Computed values

Crystal; Symmetry; Case; Method; Work function [eV]
rock-salt ScSe; Fm-3m; (100) surface; DFT (r2SCAN); 3.12
ScHf2N3; P-3m1; (10-13) surface; DFT (r2SCAN); 2.68
LaTh2Si6; P6/mmm; (11-20) surface; DFT (r2SCAN); 4.33
CaTh3N4; Pm-3m; (110) surface; DFT (r2SCAN); 2.27
MgGa(100) surface; I41/a, no. 88; -; DFT-PBEsol; 3.73
C15 HfW2; Fd-3m; (331) surface; DFT (r2SCAN); 3.80
Mn3Co; Cmcm; (131) surface; DFT (r2SCAN); 3.84
TiW7(111) surface; P4/mmm, no. 123; -; DFT (r2SCAN); 4.15
ZrTi2(21-31) surface; P6/mmm, no. 191; -; DFT (r2SCAN); 3.40
BaAu5(21-31) surface; P6/mmm, no. 191; -; DFT (r2SCAN); 3.86
CuZnTe2(100) surface; I-42d, no. 122; -; r2SCAN+rVV10; 5.47
La12Ni6Pb(211) surface; Im-3, no. 204; non-spin-polarized; DFT (r2SCAN); 2.71